DFT results

Within HSE06+D3(BJ), Bi<sub>3</sub>S<sub>3</sub>ScTe<sub>3</sub> (Pm) is found to have a calculated smallest direct gap of 1.468 eV and a hole mass (harmonic mean over directions) of 0.195 m_e.
Within r2SCAN+D3(BJ)-ATM, AuCsO<sub>2</sub> (Cmcm) is found to have a formation energy of -0.9 eV per atom.
Within BLYP, Al<sub>3</sub>Ir<sub>2</sub>PdZr<sub>3</sub> (P-62m) is found to have a volume of 18 Å³ per atom.
Within r2SCAN+rVV10, As<sub>2</sub>C<sub>2</sub>HfW<sub>3</sub> (P3m1) (fixed HfTa<sub>3</sub>C<sub>2</sub>As<sub>2</sub> cell) is found to have a calculated band gap of 0.0 eV.